Computed values

MnInNO (Pmc21), same cell size and shape as MgInNO by r²SCAN+rVV10 => magnetic moment 1.2 μB/atom
half-Heusler MnCoTe by rMS-RPBEl => magnetic moment 1.3 μB/atom